Computed values

DFT (PBEsol) gives the band of the Ti-O stretch of O bonded to Hf and Ti (one mode per cell) at the reacting site after the step Hf-O-H* + Ti(OMe)4 → Hf-O-Ti(OMe)3* + MeOH (earlier: HfCl4 binds at O-H and loses Cl as HCl, then H2O replaces the grafted group's Cl with OH, releasing HCl (three times)) on α-cristobalite SiO2(101) with 4.9 single silanols per nm² (1.6 nm² cell) (remark: the product may have lower forms) a mean length of the stretching bonds of 1.788 Å.
r2SCAN+rVV10 predicts that the band of the symmetric C-H stretch of CH3 bonded to Ga (mixed with the symmetric C-H stretch of CH3 bonded to Si; 2 modes per cell) at the reacting site after the step Ga(CH3)3(g) → Ga(CH3)2* + CH3* (at two bonded surface atoms (bare Si and bare Si)) on otherwise hydrogen-terminated Si(110) surface (supercell cross-section 1.3 nm²) (remark: the product may have lower forms) has a mean length of the stretching bonds of 1.094 Å, a Cartesian force constant between the bond's two atoms (along the bond) of 30.2 eV/Å² and a share of the named motion in the band of 79 %.
rev-vdW-DF2 gives the band of the C-H stretch of CH2 bonded to C and N (mixed with the symmetric C-H stretch of CH3 bonded to N; the lower in wavenumber of 2 such; 2 modes per cell) at the reacting site before the step N-Hf(NH2)(NEtMe)2* + NH3 → N-Hf(NH2)2(NEtMe)* + HNEtMe (earlier: Hf(NEtMe)4 binds at N-H and loses NEtMe as HNEtMe, then NH3 replaces the grafted group's NEtMe with NH2, releasing HNEtMe) on β-Si3N4(0001) with 6.0 NH2 and 6.0 NH per nm² (1.5 nm² cell) a mean length of the stretching bonds of 1.115 Å.
r2SCAN+rVV10 predicts that the band of the antisymmetric C-H stretch of CH3 bonded to Al (2 modes per cell) at the reacting site after the step AlMe2* → AlMe* + Me* (earlier: AlMe3 monomer dissociates at its bond to Me) on bare amorphous InGaZnO4 (1.2 nm² cell) (remark: one small patch, and a learned potential made the glass; the product may have lower forms) has a mean length of the stretching bonds of 1.095 Å and a Cartesian force constant between the bond's two atoms (along the bond) of 29.9 eV/Å².
DFT (PBEsol) predicts that the band of the Si-O stretch of O bonded to three Mo and Si (mixed with the symmetric Mo-O stretch of O bonded to three Mo and Si; one mode per cell) at the reacting site after the step SiMe3(NMe2) → SiMe3* + NMe2* on Mo(110)-(2×1)-O with O in threefold hollows at half-monolayer coverage (supercell cross-section 1.1 nm²) (remark: the product may have lower forms) has a mean length of the stretching bonds of 1.727 Å.
r2SCAN+rVV10 gives the band of the antisymmetric C-H stretch of CH3 bonded to N (the higher in wavenumber of 2 such; 3 modes per cell) at the reacting site after the step Ge-H* + Hf(NMe2)4 → Ge-Hf(NMe2)3* + HNMe2 on Ge(111), with one H on each top Ge atom (1.2 nm² cell) (remark: the product may have lower forms) a mean length of the stretching bonds of 1.092 Å and a Cartesian force constant between the bond's two atoms (along the bond) of 29.9 eV/Å².
r2SCAN+rVV10 gives the band of the Mo-O stretch of O bonded to Mo (one mode per cell) at the reacting site after the step MoO2Cl* → MoO2* + Cl* (earlier: MoO2Cl2 dissociates at its bond to Cl) on pristine Ru(0001) (supercell cross-section 1.0 nm²) (remark: the product may have lower forms) a mean length of the stretching bonds of 1.699 Å and a Cartesian force constant between the bond's two atoms (along the bond) of 44.1 eV/Å².
DFT (PBEsol) predicts that the band of the O-H stretch of weakly hydrogen-bonded OH bonded to two Al (the lower in wavenumber of 2 such; one mode per cell) at the reacting site before the step O-SiMe3* + TiCl4 → O-TiCl3* + SiMe3Cl (earlier: SiMe3(NMe2) binds at O-H and loses NMe2 as HNMe2) on hydroxylated α-Al2O3(0001) (15.3 bridging OH/nm²) (supercell cross-section 1.4 nm²) has a mean length of the stretching bonds of 0.969 Å.
r2SCAN+rVV10 gives the band of the antisymmetric Hf-O stretch of O bonded to three Hf (the 3rd highest in wavenumber of 3 such; one mode per cell) at the reacting site before the step O-H* + (O)2HfCl2* → (O)3HfCl* + HCl (earlier: HfCl4 binds at O-H and loses Cl as HCl, then the grafted group loses Cl as HCl to another O-H; one surface proton had also moved) on hydroxylated monoclinic HfO2(001), with 7.6 bridging OH per nm² (1.1 nm² cell) a mean length of the stretching bonds of 1.997 Å and a Cartesian force constant between the bond's two atoms (along the bond) of 13.6 eV/Å².